DFT results

crystal	space group	case	theory	result
orthorhombic NiTiSi	No. 62	external pressure of 6 GPa	SCAN	electronic DOS in a window of about ±0.4 eV centered on the Fermi energy 0.459 states/eV per atom
monoclinic WTaTiN3	No. 6	-	optB88-vdW	electronic DOS in a window of about ±0.4 eV centered on the Fermi energy 0.215 states/eV per atom
Sn2Te3S	Cm	+1.5% biaxial strain in the (010) plane	LAK	electronic DOS in a window of about ±0.4 eV centered on the Fermi energy 0.256 states/eV per atom
Ti2Ni	Fd-3m	+2.4% uniaxial strain along [001]	DFT (PBEsol)	electronic DOS in a window of about ±0.4 eV centered on the Fermi energy 1.467 states/eV per atom; strain energy 2.995 meV per atom; σ (uniaxial, tension positive) 2.619 GPa